Computed values

compound; space group; system; functional; remark; result; experiment
SrMnCl4; P2/m; -; r2SCAN+rVV10; -; "density 2.938 g/cm³; average nearest-neighbor distance 2.612 Å; cell length a 5.765 Å; length of lattice vector b 3.967 Å; cell length c 7.030 Å; β angle of the conventional unit cell 91.92 °"; -
Ir3Fe3Pt; Cmcm; -; r2SCAN; -; "density 16.34 g/cm³; average nearest-neighbor distance 2.587 Å; cell length a 3.853 Å; length of lattice vector b 25.51 Å; cell length c 3.883 Å; ⟨d_NN⟩ (Pt site, 12-fold coordination) 2.697 Å"; -
CaCl2-type SnO₂; #58; -; HSE06; -; "density 6.921 g/cm³; average nearest-neighbor distance 2.060 Å; cell length a 4.758 Å; length of lattice vector b 4.760 Å; cell length c 3.193 Å; ⟨d_NN⟩ (Sn site, 6-fold coordination) 2.061 Å"; SnO2 (P42/mnm): density 6.95 g/cm³ (298 K)
Y₃SiN; #221; -; r2SCAN; doubtful: two programs disagree under PBEsol; "density 4.965 g/cm³; average nearest-neighbor distance 2.540 Å; ⟨d_NN⟩ (Si site, 12-fold coordination) 3.318 Å"; -
WHfS2Se2; P3m1; -; r2SCAN+rVV10; -; "density 7.458 g/cm³; average nearest-neighbor distance 2.540 Å; cell length a 3.498 Å; cell length c 12.28 Å; ⟨d_NN⟩ (Hf site, 6-fold coordination) 2.513 Å"; -
MgCoIrSn; #216; under biaxial strain of +1.5% in the (110) plane; PBEsol; -; "density 10.87 g/cm³; average nearest-neighbor distance 2.666 Å; min. Ir–1NN distance 2.673 Å; first-shell Ir bond distance (max.) 2.716 Å; (110) out-of-plane strain -1.252 %"; -
RbPtF₆; #166; -; r2SCAN; -; "density 5.122 g/cm³; average nearest-neighbor distance 2.032 Å; cell length a 7.682 Å; cell length c 7.508 Å; ⟨d_NN⟩ (Pt site, 6-fold coordination) 1.908 Å"; -
BaPd₂As₂; #12; at a pressure of 3 GPa; r2SCAN; -; "density 8.087 g/cm³; average nearest-neighbor distance 2.725 Å"; -
Au₂CdTe₂; #11; -; r2SCAN; -; "density 10.30 g/cm³; average nearest-neighbor distance 2.859 Å; cell length a 5.815 Å; length of lattice vector b 4.127 Å; cell length c 10.64 Å; β angle of the conventional unit cell 105.8 °"; -
Sc₂CoNiZn₂; #53; -; r2SCAN; -; "density 6.347 g/cm³; average nearest-neighbor distance 2.593 Å; cell length a 5.005 Å; length of lattice vector b 5.143 Å; cell length c 6.876 Å"; -
Zr₄Rh₄SbAs₃; #215; ε_[001] = -2.25%, uniaxial; HSE06; -; "density 8.261 g/cm³; average nearest-neighbor distance 2.626 Å; min. Sb–1NN distance 2.670 Å; first-shell Sb bond distance (max.) 2.670 Å; ⟨ε_⊥⟩ 0.786 %"; -
NaCuPS4; I-4; -; PBEsol; -; "density 2.598 g/cm³; average nearest-neighbor distance 2.187 Å; cell length a 6.428 Å; cell length c 7.602 Å; ⟨d_NN⟩ (Na site, 4-fold coordination) 2.747 Å"; -
ordered Ge₁.₅Si₁.₅N₄; #146; -; r2SCAN; -; "density 4.724 g/cm³; average nearest-neighbor distance 1.761 Å; cell length a 9.366 Å; cell length c 5.749 Å; ⟨d_NN⟩ (Ge site, 4-fold coordination) 1.833 Å"; -
ordered Ti₀.₂₅Zr₀.₇₅Rh; #47; -; r2SCAN; -; "density 8.945 g/cm³; average nearest-neighbor distance 2.717 Å; cell length a 3.104 Å; length of lattice vector b 4.608 Å; cell length c 9.516 Å; first-shell ⟨d⟩ at the Rh site 2.916 Å"; -
Au₃TeSe₃Br; #160; -; r2SCAN; -; "density 7.582 g/cm³; average nearest-neighbor distance 2.519 Å; cell length a 8.161 Å; cell length c 11.79 Å; ⟨d_NN⟩ (Au site, 4-fold coordination) 2.750 Å"; -
MgZr₆Al; #65; ordered Cmmm structure; r2SCAN; -; "density 5.742 g/cm³; average nearest-neighbor distance 3.080 Å; cell length a 6.244 Å; length of lattice vector b 18.77 Å; cell length c 8.862 Å"; -
NiPdAu₂In; #156; -; PBEsol; -; "density 12.91 g/cm³; average nearest-neighbor distance 2.635 Å; cell length a 4.221 Å; cell length c 5.619 Å; ⟨d_NN⟩ (Ni site, 6-fold coordination) 2.554 Å"; -
V₃MoCo₃Al; #187; -; r2SCAN; -; "density 7.543 g/cm³; average nearest-neighbor distance 2.515 Å; cell length a 5.371 Å; cell length c 3.988 Å; ⟨d_NN⟩ (V site, 12-fold coordination) 2.612 Å"; -
Hf₃Co₂Ni₃; #189; -; r2SCAN; -; "density 12.01 g/cm³; average nearest-neighbor distance 2.523 Å; cell length a 6.324 Å; cell length c 3.311 Å; ⟨d_NN⟩ (Ni site, 12-fold coordination) 2.775 Å"; -
InAl₅NAs₅; #25; -; r2SCAN; -; "density 4.168 g/cm³; average nearest-neighbor distance 2.358 Å; cell length a 3.887 Å; length of lattice vector b 3.976 Å; cell length c 16.46 Å; ⟨d_NN⟩ (N site, 4-fold coordination) 2.177 Å"; -
CsAgCdS₂; #13; -; r2SCAN; -; "density 4.827 g/cm³; average nearest-neighbor distance 2.658 Å; cell length a 7.846 Å; length of lattice vector b 6.232 Å; cell length c 6.437 Å; β angle of the conventional unit cell 114.2 °"; -
VFeCoSi; #93; -; PBEsol; -; "density 7.369 g/cm³; average nearest-neighbor distance 2.385 Å; cell length a 5.616 Å; cell length c 5.540 Å; first-shell ⟨d⟩ at the V site 2.537 Å"; -
FeZr₂Ga₂; #127; -; r2SCAN; -; "density 7.089 g/cm³; average nearest-neighbor distance 2.607 Å; cell length a 6.656 Å; cell length c 3.995 Å; ⟨d_NN⟩ (Zr site, 6-fold coordination) 2.813 Å"; -
ZrTiCu; Cmmm; -; PBEsol; -; "density 6.666 g/cm³; average nearest-neighbor distance 2.745 Å; cell length a 4.310 Å; length of lattice vector b 10.90 Å; cell length c 4.299 Å; ⟨d_NN⟩ (Zr site, 12-fold coordination) 2.917 Å"; -